Computed values

indium zirconium nitride InZr3N2 in #194, (0001) slab by r2SCAN (remark: on the Zr side of (0001), next to Zr) => dissociative chemisorption energy of H2 with fragments on neighbouring sites at the r²SCAN level -2.71 eV
NiMnF6 in R-3 by r2SCAN+U => G 40 GPa, Young's modulus 89 GPa
Co2CrIn intermetallic in #225 by r2SCAN => net magnetization 0.0 μB/atom [measured: saturation moment per atom 0.295 μB (at 4.2 or 5 K)]
strontium ruthenium oxide Sr2Ru3O8 in #12, (1 0 0) slab by r2SCAN => ionization energy 1.7 eV
mercury zinc telluride HgZn2Te3 in #9 by an optimally tuned hybrid (PBE-based, with a spin-orbit correction) => calculated difference between the minimum direct gap and the fundamental gap with the optimally tuned hybrid functional 0.00 eV
NaGaS2O8 in #12 by r2SCAN+rVV10 => ΔEf -1.8 eV per atom
Cs2GeTe3O12 in #166 by r2SCAN => compression modulus 137 GPa
calcium magnesium oxide Ca2MgO3 in #164, Be interstitial (Be_i) by the study of a defect (r2SCAN, against HSE06's band edges) => defect formation energy E_f (EF at midgap, most favorable chemical potentials) -0.34 eV, ΔEf of the interstitial (EF at mid-gap, μ of the pure element) -0.41 eV